DFT results

Within r²SCAN, the (01-12) surface plane of rhombohedral IrLa2Rh3 (R-3m) (a half layer of Rh termination above La) is found to have a scalar surface stress ½ Tr f (positive if tensile) of 2.4 N/m. The (100) surface plane of cubic IrNdSi (P213) (Si termination above Nd) was studied in r²SCAN, where its scalar surface stress ½ Tr f (positive if tensile) equals 0.9 N/m. The (103) surface of HoRh2Si2 (I4/mmm) (ending in Rh over Si) was studied in r²SCAN, where its scalar surface stress ½ Tr f (positive if tensile) equals 0.2 N/m. Within r²SCAN, the (001) surface plane of triclinic CuO8V3 (P-1) (a half layer of Cu termination above O) is found to have a scalar surface stress ½ Tr f (positive if tensile) of -0.6 N/m. The (110) surface plane of cubic Ag16Ca6N (Im-3m) (a half layer of Ag termination above 4 Ag) was studied in r²SCAN, where its scalar surface stress ½ Tr f (positive if tensile) equals 0.8 N/m. Within r2SCAN+rVV10, the (103) surface plane of orthorhombic InLa3Te2 (Immm) (InLa3Te2 termination above InLa3Te2) is found to have a scalar surface stress ½ Tr f (positive if tensile) of 0.8 N/m. Within r²SCAN, the (110) surface plane of AuCu3-type Sn3Y (a half layer of YSn termination above 2 Sn) is found to have a scalar surface stress ½ Tr f (positive if tensile) of 1.1 N/m. The (110) surface plane of tetragonal Al8CaCu4 (I4/mmm) (a half layer of CaCu2 termination above 2 Al) was studied in r²SCAN, where its scalar surface stress ½ Tr f (positive if tensile) equals 1.1 N/m.